DFT results

* LT-PtTiGe: GW (G0W0 from r2SCAN) theoretical least direct gap 2.06 eV, quasiparticle weight at valence top 0.72, quasiparticle weight at conduction bottom 0.69, theoretical band gap with spin-orbit coupling 1.06 eV, theoretical least direct gap with spin-orbit coupling 1.98 eV
* AsS2 (P-1, no. 2): HSE theoretical least direct gap 2.47 eV, theoretical band gap with spin-orbit coupling 2.31 eV
* TaSr3LiO6 (R-3c, no. 167): GW (G0W0 from r2SCAN) theoretical least direct gap 6.12 eV, quasiparticle weight at valence top 0.77, quasiparticle weight at conduction bottom 0.83, theoretical band gap with spin-orbit coupling 6.11 eV, theoretical least direct gap with spin-orbit coupling 6.11 eV
* SnYRbTe3 (P2_1/m, no. 11): r2SCAN+rVV10 theoretical least direct gap 1.13 eV, theoretical band gap with spin-orbit coupling 1.01 eV
* C15H15BrN4 (P21/m): HSE theoretical least direct gap 3.88 eV, theoretical band gap with spin-orbit coupling 3.74 eV
* C21H15BrO (Cc, no. 9): HSE theoretical least direct gap 2.92 eV, theoretical band gap with spin-orbit coupling 2.90 eV
* AgLi2SbS4 (I-4, no. 82): HSE theoretical least direct gap 2.48 eV, theoretical band gap with spin-orbit coupling 2.48 eV, theoretical least direct gap with spin-orbit coupling 2.48 eV
* CaAl2SiO6 (P2/c): r²SCAN theoretical least direct gap 5.57 eV
* TiAlEu2O6 (P2_1/c, no. 14): HSE theoretical least direct gap 0.19 eV
* C20H28MnNa2O26 (C2/m): HSE theoretical least direct gap 2.57 eV
* WV2Br12 (C2/m, no. 12): HSE theoretical least direct gap 1.62 eV, theoretical band gap with spin-orbit coupling 1.56 eV
* C11H8Br2 (P-1, no. 2): HSE theoretical least direct gap 3.28 eV, theoretical band gap with spin-orbit coupling 3.16 eV
* RhCuGeS4 (Imma, no. 74): HSE theoretical least direct gap 1.29 eV, theoretical band gap with spin-orbit coupling 1.22 eV
* TiZrBa2S6 (R-3m, no. 166): HSE theoretical least direct gap 0.65 eV, theoretical band gap with spin-orbit coupling 0.64 eV, theoretical least direct gap with spin-orbit coupling 0.64 eV
* Hg2PO3F (mercury(I) monofluorophosphate) (Ibam, no. 72): r²SCAN theoretical least direct gap 2.03 eV, theoretical band gap with spin-orbit coupling 2.05 eV
* KSr2AcS4 (P2/m): HSE theoretical least direct gap 2.69 eV, theoretical band gap with spin-orbit coupling 2.68 eV, theoretical least direct gap with spin-orbit coupling 2.68 eV